DFT results

NiCuAl2 (P4/mmm)
functional: PET-OMat-S (machine-learned potential)
bulk modulus B0: 139 GPa

MgAg2SnS4 (P-42m)
functional: DFT (PBEsol)
bulk modulus B0: 61 GPa

ordered In0.4Ga0.4Al0.2As (R3m)
functional: PET-MAD-S 1.6 (machine-learned potential)
bulk modulus B0: 60 GPa

SnPbGe2 (Pmc21)
functional: DFT (r2SCAN)
bulk modulus B0: 48 GPa